DFT results

Within ωB97X-D3(BJ), the gas-phase reaction HfCpCl3 + cyclo[OSiH2OSiH2] → Hf(OSiH2OSiH2(cyclo[CHCHCHCHCH]))Cl3 (second reactant: a molecular model of a siloxane ring of two Si; surface modeled: silica) is found to have a change in entropy from reactants to products at 298 K and 1 bar of -151.3 J/(mol K) and a ZPE correction to ΔH$_{rxn}$ of 0.1 kJ/mol.

Within ωB97X-D3(BJ), the reaction of RhH(CO)$_{4}$ with HCOOH to form Rh(HCOO)(CO)$_{4}$ and H$_{2}$ in the gas phase is found to have a change in entropy from reactants to products at 298 K and 1 bar of -38.1 J/(mol K) and a ZPE correction to ΔH$_{rxn}$ of -21.2 kJ/mol.

the silylation channel of the gas-phase In(CH$_{3}$)$_{3}$ + SiH$_{2}$Cl$_{2}$ reaction leading to In(SiHCl$_{2}$)(CH$_{3}$)$_{2}$ + CH$_{4}$ was studied in ωB97X-D3(BJ), where its change in entropy from reactants to products at 298 K and 1 bar equals -16.5 J/(mol K) and its ZPE correction to ΔH$_{rxn}$ equals 5.1 kJ/mol.

the gas-phase silylation Ni(tmeda)Cl2 + Si2H6 → Ni(tmeda)(SiH3)Cl + SiH3Cl (tmeda: tetramethylethylenediamine) was studied in ωB97X-D3(BJ), where its change in entropy from reactants to products at 298 K and 1 bar equals -19.9 J/(mol K) and its ZPE correction to ΔH$_{rxn}$ equals 4.7 kJ/mol.

the gas-phase ligand exchange AlCl3 + Zn(C2H5)2 → Al(C2H5)Cl2 + Zn(C2H5)Cl was studied in ωB97X-D3(BJ), where its change in entropy from reactants to products at 298 K and 1 bar equals 9.3 J/(mol K) and its ZPE correction to ΔH$_{rxn}$ equals 1.3 kJ/mol.

Within ωB97X-D3(BJ), the gas-phase insertion TiI4 + SiCl2 → Ti(SiCl2I)I3 (remark: a species has a lower, rearranged form) is found to have a change in entropy from reactants to products at 298 K and 1 bar of -160.7 J/(mol K) and a ZPE correction to ΔH$_{rxn}$ of 5.0 kJ/mol.

the gas-phase ligand exchange PtCl2(CO)2 + Si2H6 → PtHCl(CO)2 + SiH3SiH2Cl was studied in ωB97X-D3(BJ), where its change in entropy from reactants to products at 298 K and 1 bar equals 29.3 J/(mol K) and its ZPE correction to ΔH$_{rxn}$ equals 2.6 kJ/mol.

the gas-phase addition MoO2(acac)2 + NH3 → MoO(acac)2(NH2)(OH) (acac: acetylacetonate) was studied in ωB97X-D3(BJ), where its change in entropy from reactants to products at 298 K and 1 bar equals -156.6 J/(mol K) and its ZPE correction to ΔH$_{rxn}$ equals 7.0 kJ/mol.

Within ωB97X-D3(BJ), the gas-phase protolysis Ir(acac)(cod) + CH3OH → Ir(CH3O)(cod) + Hacac (Hacac: acetylacetone (enol), acac: acetylacetonate, cod: 1,5-cyclooctadiene) is found to have a change in entropy from reactants to products at 298 K and 1 bar of 34.8 J/(mol K) and a ZPE correction to ΔH$_{rxn}$ of -1.5 kJ/mol.

the gas-phase reaction MoOF4 + SiCl(OSiH3)3 → Mo(OSi(OSiH3)3)ClF4 (second reactant: a molecular model of a chloride; surface modeled: silica) was studied in ωB97X-D3(BJ), where its change in entropy from reactants to products at 298 K and 1 bar equals -197.1 J/(mol K) and its ZPE correction to ΔH$_{rxn}$ equals 5.6 kJ/mol.

Within ωB97X-D3(BJ), gas-phase ligand exchange between TaI$_{5}$ and SiH$_{2}$Cl$_{2}$ to form TaClI$_{4}$ and SiH$_{2}$ClI is found to have a change in entropy from reactants to products at 298 K and 1 bar of 16.8 J/(mol K) and a ZPE correction to ΔH$_{rxn}$ of -0.4 kJ/mol.

Within ωB97X-D3(BJ), the gas-phase oxidative addition IrCp(CO) + SiH2Cl2 → Ir(SiH2Cl)CpCl(CO) is found to have a change in entropy from reactants to products at 298 K and 1 bar of -186.2 J/(mol K) and a ZPE correction to ΔH$_{rxn}$ of 6.6 kJ/mol.

Within ωB97X-D3(BJ), the gas-phase protolysis Ti(N(CH3)2)3Cp + HCl → Ti(N(CH3)2)2CpCl + HN(CH3)2 is found to have a change in entropy from reactants to products at 298 K and 1 bar of 22.2 J/(mol K) and a ZPE correction to ΔH$_{rxn}$ of 15.8 kJ/mol.

Within ωB97X-D3(BJ), gas-phase ligand exchange between SiHCl$_{3}$ and Al(CH$_{3}$)$_{3}$ to form SiCl$_{3}$CH$_{3}$ and AlH(CH$_{3}$)$_{2}$ is found to have a change in entropy from reactants to products at 298 K and 1 bar of -1.1 J/(mol K) and a ZPE correction to ΔH$_{rxn}$ of -1.1 kJ/mol.

Within ωB97X-D3(BJ), the gas-phase protolysis Rh(CH2CHCH2)3 + CH3CH(CH3)OH → Rh(CH3CH(CH3)O)(CH2CHCH2)2 + CH3CHCH2 is found to have a change in entropy from reactants to products at 298 K and 1 bar of 9.1 J/(mol K) and a ZPE correction to ΔH$_{rxn}$ of -5.4 kJ/mol.

Within ωB97X-D3(BJ), the gas-phase oxidative addition Rh(EtCp)(CO) + NH3 → RhH(EtCp)(NH2)(CO) is found to have a change in entropy from reactants to products at 298 K and 1 bar of -158.9 J/(mol K) and a ZPE correction to ΔH$_{rxn}$ of 5.2 kJ/mol.

Within ωB97X-D3(BJ), the gas-phase silylation Al(CH3CH(CH3)O)(CH3)2 + SiH4 → Al(CH3CH(CH3)O)(SiH3)(CH3) + CH4 is found to have a change in entropy from reactants to products at 298 K and 1 bar of -13.4 J/(mol K) and a ZPE correction to ΔH$_{rxn}$ of 7.6 kJ/mol.

Within ωB97X-D3(BJ), gas-phase ligand exchange between WCl$_{5}$ and SiH$_{2}$Cl$_{2}$ to form WHCl$_{4}$ and SiHCl$_{3}$ is found to have a change in entropy from reactants to products at 298 K and 1 bar of 16.3 J/(mol K) and a ZPE correction to ΔH$_{rxn}$ of 1.0 kJ/mol.

IrCl(CO)$_{2}$ + SiH$_{2}$Cl$_{2}$ → Ir(SiH$_{2}$Cl)Cl$_{2}$(CO)$_{2}$ (gas phase, oxidative addition) was studied in ωB97X-D3(BJ), where its change in entropy from reactants to products at 298 K and 1 bar equals -176.0 J/(mol K) and its ZPE correction to ΔH$_{rxn}$ equals 3.8 kJ/mol.

Within ωB97X-D3(BJ), the gas-phase protolysis In(CH3)3 + HCl → In(CH3)2Cl + CH4 is found to have a change in entropy from reactants to products at 298 K and 1 bar of -16.7 J/(mol K) and a ZPE correction to ΔH$_{rxn}$ of 12.4 kJ/mol.

the gas-phase reaction Si(CH3)3(OCH3) + cyclo[CH2SiH2CH2SiH2] → Si(CH3)3(CH2SiH2CH2SiH2OCH3) (second reactant: a molecular model of a carbosilane ring of two Si; surface modeled: a low-k organosilicate) was studied in ωB97X-D3(BJ), where its change in entropy from reactants to products at 298 K and 1 bar equals -162.7 J/(mol K) and its ZPE correction to ΔH$_{rxn}$ equals 7.9 kJ/mol.

Within ωB97X-D3(BJ), the gas-phase reaction Mo(cyclo[CH2CHCHCHCHCHCH])(CO)2 + SiH3NHSiH3 → MoH(cyclo[CH2CHCHCHCHCHCH])(N(SiH3)2)(CO)2 (second reactant: a molecular model of an imide bridge; surface modeled: silicon nitride) is found to have a change in entropy from reactants to products at 298 K and 1 bar of -202.7 J/(mol K) and a ZPE correction to ΔH$_{rxn}$ of 0.7 kJ/mol.

the gas-phase protolysis MoH2Cp2 + HI → MoHCp2I + H2 was studied in ωB97X-D3(BJ), where its change in entropy from reactants to products at 298 K and 1 bar equals -25.0 J/(mol K) and its ZPE correction to ΔH$_{rxn}$ equals -3.5 kJ/mol.

Within ωB97X-D3(BJ), the formation of SiH$_{2}$N(CH$_{3}$)$_{2}$ and H$_{2}$O from SiH$_{3}$N(CH$_{3}$)$_{2}$ and OH via gas-phase abstraction is found to have a change in entropy from reactants to products at 298 K and 1 bar of 5.4 J/(mol K) and a ZPE correction to ΔH$_{rxn}$ of 8.5 kJ/mol.